First-principles data

Ti2VC3 (space group Immm), (001) surface, 13.5 Å film by r²SCAN → work function 3.5 eV